DFT results

At the RPBE on rescaled r²SCAN geometries level, fluorine trapped by the hafnium vacancy in B2Hf (P6/mmm) (F neighbouring 6 B and 2 Hf, vacancy creation included, F from HF precursor giving off H2, Hf removed to its elemental phase) (remark: not checked against measurements) shows a solution energy (without zero-point energy) of 7.53 eV and a solution energy (with zero-point energy from r2SCAN) of 7.48 eV.
At the HSE06 on r²SCAN geometries level, an extra Ge atom in amorphous Si4O5N2 (charge 0, mean over cells' lowest sites) (remark: not checked against measurements; a learned potential made the glass) shows a solution energy (against a free Ge atom) of -2.36 eV.
According to r2SCAN, In replacing Nb in NbSi2 (P6222) (chemical-potential range limited by precipitation of the pure elements or by vacancies forming spontaneously, without other compounds as competing phases) (remark: not checked against measurements) has a solution energy (Nb-rich, In from bulk In) of 4.88 eV and a solution energy (Si-rich, In from bulk In) of 3.27 eV.
According to RPBE on r²SCAN geometries, Ni replacing Si in Si2Ti (Cmcm) (most stable of the symmetry-inequivalent sites, chemical-potential limits from the pure elements or the onset of spontaneous vacancies, other compounds neglected) (remark: not checked against measurements) has a solution energy (Ti-rich, Ni from bulk Ni) of -1.31 eV and a solution energy (Si-rich, Ni from bulk Ni) of -0.62 eV.
According to r2SCAN, Bi replacing Al in AlCV2 (P63/mmc) (remark: not checked against measurements; may not be converged with the cell's size) has a solution energy (against bulk Bi and bulk Al) of 2.00 eV.
According to r2SCAN, Re interstitial in a-Ni50Ta50 (initially placed in the largest voids and relaxed, averaged over sites) (remark: not checked against measurements; a learned potential made the glass) has a solution energy (against bulk Re) of 0.50 eV and a solution energy at the easiest hop's saddle (against bulk Re) of 1.95 eV.
At the RPBE on r²SCAN geometries level, Rh replacing Al in Al3Nb (I4/mmm) (lowest-energy inequivalent site) (remark: not checked against measurements) shows a solution energy (against bulk Rh and bulk Al) of -0.06 eV.
According to optB86b-vdW on r²SCAN geometries, substitutional K in Nb (Im-3m) (remark: not checked against measurements) has a solution energy (against bulk K) of 5.23 eV.
At the DD-PBE0 on r²SCAN geometries level, an extra Ga atom in amorphous Ta2O5 (charge +1, Fermi level at mid-gap, mean over cells' lowest sites) (remark: not checked against measurements; a learned potential made the glass) shows a solution energy (against a free Ga atom) of -3.23 eV.
According to PBEsol on rescaled r²SCAN geometries, I in an interstitial position in AlNi3 (Pm-3m) (energetically most favorable site, gaseous I2 as the I reservoir) (remark: not checked against measurements; run without spin, though r2SCAN would give the crystal moments; the lowest interstitial has a host atom off its site, which may take a high barrier to reach; in the undisturbed crystal it would dissolve less, bind to vacancies much more strongly and perhaps move faster; the small cell strains the interstitial, raising its energy) has a solution energy (without zero-point energy) of 5.78 eV and a solution energy (with zero-point energy from r2SCAN) of 5.81 eV.
According to PBEsol on r²SCAN geometries, Sn on Zr's site in ZrB2 (P6/mmm) (rich limits set by the pure elements or spontaneous vacancies, ignoring other compounds) (remark: not checked against measurements; may not be converged with the cell's size) has a solution energy (Zr-rich, Sn from bulk Sn) of 6.50 eV and a solution energy (B-rich, Sn from bulk Sn) of 3.26 eV.
At the PBEsol on r²SCAN geometries level, Mo interstitial in a-TiSi2O6 (charge +2, Fermi level at the gap centre, ⟨lowest-energy site⟩ averaged over the simulation cells) (remark: not checked against measurements; a learned potential made the glass; an electronic state is unsure) shows a solution energy (against bulk Mo) of 1.44 eV and a solution energy (against a free Mo atom) of -5.67 eV.
At the r2SCAN level, Os replacing Si in Ni3Si (Pm-3m) (remark: not checked against measurements) shows a solution energy (against bulk Os and bulk Si) of 3.14 eV.
According to optB86b-vdW on r²SCAN geometries, Fe replacing C in CHf (Fm-3m) (chemical-potential range limited by precipitation of the pure elements or by vacancies forming spontaneously, without other compounds as competing phases) (remark: not checked against measurements) has a solution energy (Hf-rich, Fe from bulk Fe) of 4.34 eV and a solution energy (C-rich, Fe from bulk Fe) of 5.75 eV.
According to r2SCAN, Pt replacing Si in Si2Zr (Cmcm) (most stable of the symmetry-inequivalent sites, chemical-potential limits from the pure elements or the onset of spontaneous vacancies, other compounds neglected) (remark: not checked against measurements) has a solution energy (Zr-rich, Pt from bulk Pt) of -1.88 eV and a solution energy (Si-rich, Pt from bulk Pt) of -1.09 eV.
According to RPBE on rescaled r²SCAN geometries, Br trapped at a vacancy of Ir in IrSi (Pnma) (Br next to 6 Si and 1 Ir, including the vacancy's formation, Br taken from Br2 gas, removed Ir referred to the pure element) (remark: not checked against measurements) has a solution energy (without zero-point energy) of 4.26 eV and a solution energy (with zero-point energy from r2SCAN) of 4.29 eV.
According to PBEsol on r²SCAN geometries, an extra Ti atom in amorphous Si4O5N2 (charge +1, Fermi level at mid-gap, mean over cells' lowest sites) (remark: not checked against measurements; a learned potential made the glass) has a solution energy (against bulk Ti) of 0.88 eV and a solution energy (against a free Ti atom) of -4.94 eV.
According to RPBE on r²SCAN geometries, Ga on Si's site in RhSi (Pnma) (rich limits set by the pure elements or spontaneous vacancies, ignoring other compounds) (remark: not checked against measurements) has a solution energy (Rh-rich, Ga from bulk Ga) of -0.93 eV and a solution energy (Si-rich, Ga from bulk Ga) of 0.65 eV.
According to optB86b-vdW on r²SCAN geometries, Au on B's site in TiB2 (P6/mmm) (remark: not checked against measurements; may not be converged with the cell's size) has a solution energy (against bulk Au and bulk B) of 6.81 eV.
At the RPBE on r²SCAN geometries level, substitutional Sc in Ta (Im-3m) (remark: not checked against measurements) shows a solution energy (against bulk Sc) of 0.87 eV.
According to HSE06 on r²SCAN geometries, Rh interstitial in a-Ga2O3 (charge +1, Fermi level at the gap centre, ⟨lowest-energy site⟩ averaged over the simulation cells) (remark: not checked against measurements; a learned potential made the glass) has a solution energy (against a free Rh atom) of -4.15 eV.
According to optB86b-vdW on r²SCAN geometries, Ni replacing Nb in B2Nb (P6/mmm) (remark: not checked against measurements) has a solution energy (against bulk Ni and bulk Nb) of 1.93 eV.
According to PBE0-D3(BJ) on r²SCAN+rVV10 geometries, one CH4 molecule in glassy TiSi2O6 (most stable site in a single supercell, center 3.2 Å from the nearest unperturbed host atom, shortest guest–host distance d(H–O) = 2.72 Å) (remark: not checked against measurements; a learned potential made the glass) has a solution energy (from the free gas, negative if bound) of -0.39 eV.
At the PBEsol on r²SCAN geometries level, interstitial Sn in TaB2 (P6/mmm) (remark: not checked against measurements; it pushes an atom of B off its site) shows a solution energy (against bulk Sn) of 13.51 eV.
At the HSE06 on r²SCAN geometries level, Mo interstitial in a-GeS2 (charge +2, Fermi level at the gap centre, ⟨lowest-energy site⟩ averaged over the simulation cells) (remark: not checked against measurements; a learned potential made the glass; the guest binds to a flaw of the glass in some cells; an electronic state is unsure) shows a solution energy (against a free Mo atom) of -4.03 eV.
At the rev-vdW-DF2 on r²SCAN+rVV10 geometries level, one CO2 molecule in glassy As2Se3 (most stable site in a single supercell, center 2.54 Å from the nearest unperturbed host atom, shortest guest–host distance d(O–As) = 2.93 Å) (remark: not checked against measurements; a learned potential made the glass) shows a solution energy (from the free gas, negative if bound) of -0.10 eV.
According to optB86b-vdW on r²SCAN geometries, Ge replacing Ti in Si3Ti5 (P63/mcm) (most stable of the symmetry-inequivalent sites, chemical-potential limits from the pure elements or the onset of spontaneous vacancies, other compounds neglected) (remark: not checked against measurements) has a solution energy (Ti-rich, Ge from bulk Ge) of 2.07 eV and a solution energy (Si-rich, Ge from bulk Ge) of 0.83 eV.
At the RPBE on r²SCAN geometries level, Ge in an interstitial position in CZr (Fm-3m) (remark: not checked against measurements; it pushes an atom of C off its site) shows a solution energy (against bulk Ge) of 5.47 eV.
According to PBEsol on r²SCAN geometries, La on Ta's site in TaN (P-62m) (the lowest of the inequivalent sites) (remark: not checked against measurements; may not be converged with the cell's size) has a solution energy (against bulk La and bulk Ta) of 1.75 eV.
At the optB86b-vdW on r²SCAN geometries level, Zr on Al's site in RuAl (Pm-3m) (rich limits set by the pure elements or spontaneous vacancies, ignoring other compounds) (remark: not checked against measurements) shows a solution energy (Ru-rich, Zr from bulk Zr) of -1.34 eV and a solution energy (Al-rich, Zr from bulk Zr) of -0.08 eV.
At the RPBE on r²SCAN geometries level, Ir replacing Ni in Al3Ni2 (P-3m1) (remark: not checked against measurements) shows a solution energy (against bulk Ir and bulk Ni) of -0.46 eV.
According to HSE06 on r²SCAN geometries, Mo interstitial in a-Y2Si2O7 (charge +3, Fermi level at the gap centre, ⟨lowest-energy site⟩ averaged over the simulation cells) (remark: not checked against measurements; a learned potential made the glass) has a solution energy (against a free Mo atom) of -3.65 eV.